α-quartz SiO2 (P3221), S on O's site next to Zr on Si's site, charge 0, atom: O with 1 Si at 1.60 Å and 1 Zr at 1.94 Å, 1.9 Å from the defect | DFT (r2SCAN) | ground-state q$_{Bader}$(O): -1.44 e | Bader charge difference Δq of O (defective minus pristine crystal): 0.18 e